tetragonal RhVO4 [I41md, #109]; r2SCAN; bandgap pressure coefficient αP: -5.9 meV/GPa; calculated change in band gap per unit volumetric strain: 1.43 eV; calculated direct band gap deformation potential ∂Eg,dir/∂ln V: 1.62 eV; K: 241 GPa